With r²SCAN ΔSCF on r²SCAN+rVV10 geometries, we obtain for an N atom (bonded to 2 Si and 3 Ti of the surface) of reacted NF3 (split into N (on Si and Ti), F (on Si) and 2 × F (on Ti)) on clean C54-TiSi2(001) slab (at a coverage of 0.64/nm²) (remark: not checked against measurements; the thin slab distorts; the surface is metastable, as it has a lower form; other products may be lower) a core-level N 1s binding-energy shift (relative to N bonded to 3 F in gaseous NF3, after adding the adsorbate-free surface's work function) of -12.96 eV, an initial-state part of the N 1s shift (relative to N bonded to 3 F in gaseous NF3, after adding the adsorbate-free surface's work function) of -7.84 eV and a final-state (screening) part of the N 1s shift (relative to N bonded to 3 F in gaseous NF3, after adding the adsorbate-free surface's work function) of -5.12 eV.

With r²SCAN ΔSCF, we obtain for an Y-for-Ga substitution in hexagonal gallium nitride (charge 0, atom: N with 3 Ga at 1.91 to 1.92 Å and 1 Y at 2.18 Å, 2.2 Å from the defect) (remark: such values missed their lab check) a core-level N 1s binding-energy shift (relative to the perfect crystal) of -0.58 eV, an initial-state part of the N 1s shift (relative to the perfect crystal) of -0.66 eV and a final-state (screening) part of the N 1s shift (relative to the perfect crystal) of 0.08 eV.

Calculations on an N atom (bonded to 2 C and Hf) of intact adsorbed HfCp(NMe2)3 on bare amorphous InGaZnO4 (coverage 0.86 per nm²) with PBEsol ΔSCF on r²SCAN+rVV10 geometries (remark: not checked against measurements; one small patch, and a learned potential made the glass) yield a core-level N 1s binding-energy shift (relative to N bonded to 2 C and Hf in gaseous HfCp(NMe2)3) of 0.50 eV.

Calculations on an N atom (bonded to 3 C, and to Si of the surface) of intact adsorbed NMe3 on adsorbate-free Si(100) with buckled Si-Si dimers in a p(2×2) arrangement (at a coverage of 0.85/nm²) with PBEsol ΔSCF on r²SCAN+rVV10 geometries (remark: not checked against measurements) yield a core-level N 1s binding-energy shift (relative to N bonded to 3 C in gaseous NMe3) of 1.47 eV.

With PBEsol ΔSCF on r²SCAN+rVV10 geometries, we obtain for an N atom (in C2H6N; bonded to 2 C, and to 2 Ru of the surface) of the adsorbed product of the step Ti(NMe2)4 → Ti(NMe2)3* + NMe2* on clean Ru(0001) surface (at a coverage of 0.99/nm²) (remark: not checked against measurements; the product may have lower forms) a core-level N 1s binding-energy shift (relative to N bonded to 2 C and Ti in gaseous Ti(NMe2)4, after adding the adsorbate-free surface's work function) of 0.83 eV.

With PBEsol ΔSCF on HSE06 geometries, we obtain for an N atom (bonded to 3 Si at 1.69 to 1.78 Å; 2.9 Å from the defect's centre; 6.5 Å into the amorphous Si3N4 from the interface) at an N vacancy (charge -1; 4.6 Å into the amorphous Si3N4 from the interface) in a stack of SiO2 film on Si3N4 (remark: atoms' shifts narrowly missed their lab check; one small model of the interface) a core-level N 1s binding-energy shift (relative to the mean line inside the amorphous Si3N4 without the defect) of -1.24 eV, an initial-state part of the N 1s shift (relative to the mean line inside the amorphous Si3N4 without the defect) of -1.25 eV and a final-state (screening) part of the N 1s shift (relative to the mean line inside the amorphous Si3N4 without the defect) of 0.01 eV.

Calculations on an N atom (bonded to N and O, and to 2 Mo of the surface) of intact adsorbed N2O on clean Mo(110) surface (at a coverage of 0.89/nm²) with RPBE ΔSCF on r²SCAN+rVV10 geometries (remark: not checked against measurements; at best metastable, as a reacted form is lower) yield a core-level N 1s binding-energy shift (relative to N bonded to N and O in gaseous N2O, after adding the adsorbate-free surface's work function) of -7.88 eV.

With PBEsol ΔSCF on HSE06 geometries, we obtain for an N atom (bonded to 3 Si at 1.71 to 1.84 Å; 2.4 Å from the defect's centre; 3.0 Å into the amorphous Si3N4 from the interface) at interstitial H (charge -1; 1.1 Å into the amorphous Si3N4 from the interface) in a stack of Si3N4 on Si(001) (remark: atoms' shifts narrowly missed their lab check; one small model of the interface) a core-level N 1s binding-energy shift (relative to the same atom without the defect) of -1.13 eV, an initial-state part of the N 1s shift (relative to the same atom without the defect) of -1.10 eV and a final-state (screening) part of the N 1s shift (relative to the same atom without the defect) of -0.03 eV.

Calculations on an N atom (bonded to 3 C, and to Ti of the surface) of intact adsorbed NEt3 on clean TiN(100) slab (at a coverage of 0.86/nm²) with r²SCAN ΔSCF on r²SCAN+rVV10 geometries (remark: not checked against measurements; the hole is probably overscreened in this small cell) yield a core-level N 1s binding-energy shift (relative to N bonded to 3 C in gaseous NEt3, after adding the adsorbate-free surface's work function) of -0.44 eV and a final-state (screening) part of the N 1s shift (relative to N bonded to 3 C in gaseous NEt3, after adding the adsorbate-free surface's work function) of -1.90 eV.

With HSE06 ΔSCF on r²SCAN+rVV10 geometries, we obtain for an N atom (in C12H31MoN4; bonded to H, 2 C and Mo) of reacted Mo(NtBu)2(NMe2)2 (turned into C12H31MoN4 (with H from the slab, on O)) on non-crystalline SiO2 carrying 4.1 OH per nm² of surface (at a coverage of 0.34/nm²) (remark: not checked against measurements; one small patch, and a learned potential made the glass; the surface is metastable, as it has a lower form; other products may be lower) a core-level N 1s binding-energy shift (relative to N bonded to 2 C and Mo in gaseous Mo(NtBu)2(NMe2)2) of 2.14 eV.

With RPBE ΔSCF on r²SCAN+rVV10 geometries, we obtain for an N atom (bonded to 2 H and C, and to Cu of the surface) of intact adsorbed BuNH2 on bare Cu(111) (coverage 1.14 per nm²) (remark: not checked against measurements) a core-level N 1s binding-energy shift (relative to N bonded to 2 H and C in gaseous BuNH2, after adding the adsorbate-free surface's work function) of -0.32 eV.

Calculations on the complex formed by the H interstitial and a B-for-Al substitution in 2H-aluminum nitride (charge +1, atom: N with 1 B at 1.53 Å and 3 Al at 1.95 to 1.99 Å, 1.5 Å from the defect) with PBEsol ΔSCF on r²SCAN geometries (remark: such values missed their lab check) yield a core-level N 1s binding-energy shift (relative to the perfect crystal) of 1.33 eV.